Simulation summary

We ran r²SCAN on Mo$_{2}$Ag$_{2}$Cu [I4mm, no. 107] (uniaxial strain ε = +2.4% along [001]) and found that its lowest zone-center optical phonon frequency (negative if imaginary) is 71.17 cm⁻¹.
We ran PET-OMat-S (machine-learned potential) on BaPt$_{2}$BAs [I4mm, no. 107] and found that its lowest zone-center optical phonon frequency (negative if imaginary) is 23.14 cm⁻¹.